Simulation summary

PBEsol run on TiNbRu3Al (space group Amm2), (010) facet, 8.6 Å thick film finished: density of states N(E) averaged over approximately EF ± 0.2 eV = 0.721 states/eV per atom
HISS+SOC run on CaLaAuZn (space group F-43m) finished: density of states N(E) averaged over approximately EF ± 0.2 eV = 0.543 states/eV per atom, average band velocity magnitude at EF = 4.563 10⁵ m/s
r2SCAN+SOC run on NbPt2Pd6 (space group C2/m), (100) facet, 11.1 Å thick film finished: density of states N(E) averaged over approximately EF ± 0.2 eV = 0.879 states/eV per atom
r²SCAN run on LaRhPdSbAs (space group P4/nmm), (100) facet, 8.9 Å thick film finished: density of states N(E) averaged over approximately EF ± 0.2 eV = 0.556 states/eV per atom
HSE06 run on BaZn, (110) film, about 11 Å thick finished: density of states N(E) averaged over approximately EF ± 0.2 eV = 0.620 states/eV per atom
r2SCAN-L run on CoNiB (space group Fdd2), (010) facet, 9.2 Å thick film finished: density of states N(E) averaged over approximately EF ± 0.2 eV = 0.944 states/eV per atom
r2SCAN+SOC run on La2Rh2Pd (space group P4/mbm) finished: density of states N(E) averaged over approximately EF ± 0.2 eV = 0.419 states/eV per atom
r²SCAN run on Y5Au4Al (space group P4/mmm) finished: density of states N(E) averaged over approximately EF ± 0.2 eV = 0.512 states/eV per atom
r²SCAN run on AuTe2Cl (space group Cm), (010) facet, 4.0 Å thick film (remark: doubtful) finished: density of states N(E) averaged over approximately EF ± 0.2 eV = 0.032 states/eV per atom
WC run on Ti3Mo2 (space group R-3m), (0001) facet, 13.7 Å thick film finished: density of states N(E) averaged over approximately EF ± 0.2 eV = 1.270 states/eV per atom
TM run on IrNi (space group I41/amd), (100) surface, 5.4 Å film finished: density of states N(E) averaged over approximately EF ± 0.2 eV = 1.605 states/eV per atom
SOGGA run on MoCr, thin (010)-oriented layer, ~11 Å thick ({110} of the parent cubic lattice) finished: density of states N(E) averaged over approximately EF ± 0.2 eV = 0.946 states/eV per atom
r²SCAN run on Ti5Fe4Rh (space group P4/mmm), (110) facet, 4.2 Å thick film (remark: doubtful) finished: density of states N(E) averaged over approximately EF ± 0.2 eV = 0.870 states/eV per atom, spin polarization near EF = -35.91 %, maximum atom-resolved spin moment = 2.550 Bohr magnetons
optB88-vdW run on SnGe (space group P63/mmc), (0001) surface, 14.1 Å film, hydrogen-capped finished: density of states N(E) averaged over approximately EF ± 0.2 eV = 0.026 states/eV per atom
HSE06 run on Cu6Zn5Al (space group Cmmm), (010) facet, 12.6 Å thick film finished: density of states N(E) averaged over approximately EF ± 0.2 eV = 0.246 states/eV per atom
HSE12s run on TiPt2Al4 (space group R-3m) finished: density of states N(E) averaged over approximately EF ± 0.2 eV = 0.296 states/eV per atom, spin polarization near EF = 27.74 %, maximum atom-resolved spin moment = 1.201 Bohr magnetons
PBEsol run on PtPd2Ge4 (space group R-3m), (11-20) facet, 5.9 Å thick film finished: density of states N(E) averaged over approximately EF ± 0.2 eV = 0.411 states/eV per atom
PBEsol run on C14 TiCr2 (space group P63/mmc), (10-10) facet, 4.2 Å thick film finished: density of states N(E) averaged over approximately EF ± 0.2 eV = 1.622 states/eV per atom
PBEsol run on calcium triphosphide (space group C2/m), (100) facet, 7.9 Å thick film finished: density of states N(E) averaged over approximately EF ± 0.2 eV = 0.192 states/eV per atom
PBEsol run on Nb2Te3 (space group C2/m) finished: density of states N(E) averaged over approximately EF ± 0.2 eV = 0.632 states/eV per atom
r²SCAN run on ScTaGa (space group P4/nmm), (100) facet, 9.7 Å thick film finished: density of states N(E) averaged over approximately EF ± 0.2 eV = 0.824 states/eV per atom
WC run on Sc2FeAg (space group P4/mmm), (110) surface, 8.8 Å film (remark: doubtful) finished: density of states N(E) averaged over approximately EF ± 0.2 eV = 1.041 states/eV per atom
r²SCAN run on Ni2InGa2, (10-10) film, about 11 Å thick (on the ordered crystal's own axes), with Al for the outermost Ga finished: density of states N(E) averaged over approximately EF ± 0.2 eV = 0.443 states/eV per atom
r²SCAN run on ScPdNiGa (space group F-43m), (110) surface, 6.5 Å film finished: density of states N(E) averaged over approximately EF ± 0.2 eV = 0.606 states/eV per atom
HSE06 run on CaRhAsF (space group P4/nmm) finished: density of states N(E) averaged over approximately EF ± 0.2 eV = 0.344 states/eV per atom
r²SCAN run on Pt4AgZn5 (space group P4/mmm), (110) facet, 8.0 Å thick film finished: density of states N(E) averaged over approximately EF ± 0.2 eV = 0.362 states/eV per atom
LDA run on Rh3Ga (space group Pm-3m), (111) surface, 10.9 Å film finished: density of states N(E) averaged over approximately EF ± 0.2 eV = 1.330 states/eV per atom
LDA run on ZrTi2Te6 (space group P-31m), sheet, 1 layer finished: density of states N(E) averaged over approximately EF ± 0.2 eV = 0.493 states/eV per atom
HSE03 run on URh2Ge2 (space group P4/nmm) (remark: not the ground state) finished: density of states N(E) averaged over approximately EF ± 0.2 eV = 0.390 states/eV per atom, spin polarization near EF = 11.72 %, maximum atom-resolved spin moment = 2.150 Bohr magnetons
r2SCAN+rVV10 run on fluorite-type PtSn2 (space group Fm-3m) finished: density of states N(E) averaged over approximately EF ± 0.2 eV = 0.313 states/eV per atom, average band velocity magnitude at EF = 9.295 10⁵ m/s
HSE06 run on CoNi3 (space group R-3m), (10-10) surface, 4.9 Å film (remark: doubtful: the cells may be in different spin or electronic states, so their differences needn't come from the stated change) finished: density of states N(E) averaged over approximately EF ± 0.2 eV = 0.278 states/eV per atom, spin polarization near EF = -7.27 %, maximum atom-resolved spin moment = 2.208 Bohr magnetons
MVS run on Au2SiTe4, thin (101)-oriented layer, ~10 Å thick, indexed on the ordered crystal's axes, outermost Te replaced by Se finished: density of states N(E) averaged over approximately EF ± 0.2 eV = 0.538 states/eV per atom